DD-PBE0 on HSE06 geometries gives Ca on Hf's site next to Ti on Hf's site in monoclinic HfO2 in P21/c (charge -1, spin 1/2, about C1 symmetry, nucleus: Ca with 7 O at 2.19 to 2.53 Å, part of the defect, 4.51 Å from the atom with the most spin) (remark: this charge is never the stable one) a ⁴³Ca nuclear quadrupole coupling constant of -4.99 MHz and a Voronoi atomic spin population ρ of 0.006 electrons.